Simulation summary

With MACE-MPA-0 (machine-learned potential), we obtain for intermetallic Ta₄Cu₃AgAl₄ (P2/m) a formation energy from the elements of -0.20 eV per atom.
With GGA-PBEsol, we obtain for calcium aluminum gallium telluride (Ca₂Al₃GaTe₈) (Pm) a hole conductivity effective mass (directional harmonic mean) of 0.427 mₑ, a modulus of rigidity (Hill average) of 16.88 GPa, a Hill-averaged Young's modulus of 42.58 GPa, a maximum zone-centre vibrational frequency of the computational cell of 347.7 cm-1, an alloy formation enthalpy from the Cccm parent compounds CaAl₂Te₄ and CaGa₂Te₄ of 0.402 meV per atom and an isotropic Poisson ratio (VRH) of 0.262.
Calculations on barium aluminum oxide (Ba₃AlO) (Pm-3m) with DFT-LDA yield a lowest zone-centre optic mode frequency (negative when imaginary) of 26.73 cm-1.
Calculations on intermetallic IrPt₃ (Pm-3m) with r2SCAN+rVV10 (remark: doubtful) yield a mean Fermi speed of 3.761 10⁵ m/s.
Calculations on intermetallic SrAgZnAl₂ (Imm2) with GGA-PBEsol yield a bulk modulus of 61 GPa.
Calculations on Si3C (P63mc) with rev-vdW-DF2 yield an electronic DOS in a window of about ±0.2 eV centered on the Fermi energy of 0.132 states/eV per atom.
With r²SCAN, we obtain for TiAgZnAl (F-43m) a volumetric mass density of 6.556 g/cc, a mean distance to the closest neighbouring atom of 2.733 angstrom, a lattice constant a of 6.311 angstrom and an average distance from the Ag site to its 8 nearest neighbors of 2.733 angstrom.
Calculations on BaSrICl₃ (R3m) with r²SCAN (remark: doubtful) yield an electron effective mass of 0.38 mₑ.